Computed values

* tetragonal Al2CuZr4 (I4mm): r²SCAN reflectance (λ = 450 nm) 50 %, reflectance (λ = 550 nm) 54 %, reflectance (λ = 633 nm) 56 %, reflectance (λ = 650 nm) 58 %
* tetragonal Co2MgNb2 (P4/mbm): r²SCAN reflectance (λ = 450 nm) 57 %, reflectance (λ = 550 nm) 56 %, reflectance (λ = 633 nm) 55 %, reflectance (λ = 650 nm) 56 %
* Rh5Zn (C2/m): r²SCAN reflectance (λ = 450 nm) 68 %, reflectance (λ = 550 nm) 75 %, reflectance (λ = 633 nm) 78 %, reflectance (λ = 650 nm) 79 %
* Sc5ZrRu6 (Immm): r²SCAN reflectance (λ = 450 nm) 40 %, reflectance (λ = 550 nm) 44 %, reflectance (λ = 633 nm) 38 %, reflectance (λ = 650 nm) 36 %